First-principles data

Formula & Case & Theory & Zero-point energy correction to the activation energy from the adsorbed state [eV] & ZPE correction to the apparent activation barrier, measured from the separated reactants [eV] & Zero-point energy correction to the adsorption energy before reaction [eV] & Zero-point vibrational energy (ZPVE) correction to the reaction energy of the product relative to the separated reactants [eV] \\
\hline
otherwise H-saturated Si(001)(2×1) & reaction SiH3Cl(g) → SiH2Cl* + H* (dissociative adsorption; SiH2Cl goes to the Ge atom and H to the Si atom) at the two atoms of one dimer (bare Si and bare Ge), 2.36 nm² cell & r²SCAN+rVV10 & -0.02 & 0.00 & 0.02 & 0.04 \\